compound  case  method  remark  reduction of the lattice thermal conductivity at 300 K [%]  added thermal resistivity at 300 K [m K/kW]
beta-carborundum  Mg-for-C substitution, spin-1/2 defects of charge +1 at 1×10²⁰ cm⁻³, off-site Mg in a vacancy-interstitial-type geometry, free-carrier scattering omitted  r²SCAN + T-matrix and Boltzmann transport  this method missed its lab check on dopants that give free carriers; the defect's scattering is probably a little low; leaves out scattering by the defect's spin or reorientation; may not be converged in the phonon mesh; rough, as its electronic state depends on the k-points  71  4.8